Simulation summary

Crystal & Symmetry & System & Method & Remark & ²⁷Al C$_{Q}$ [MHz] & Spin density integrated over the atom's Voronoi cell [electrons] \\
\hline
wurtzite AlN & P6$_{3}$mc & $\mathrm{Zn_{Al}}$ center, charge +1, spin 1, about Cs symmetry, nucleus: Al with 4 N at 1.87 to 1.93 Å, 1.93 Å from the atom with the most spin & PBEsol on HSE06 geometries & - & 5.57 & 0.004 \\
corundum (Al$_{2}$O$_{3}$) & - & $\mathrm{Si_{Al}}$-$\mathrm{O_{i}}$ pair, charge 0, spin 1/2, about C1 symmetry, nucleus: Al with 6 O at 1.83 to 2.03 Å, 1.85 Å from the atom with the most spin & DD-PBE0 on HSE06 geometries & this charge is never the stable one & 9.63 & -0.007 \\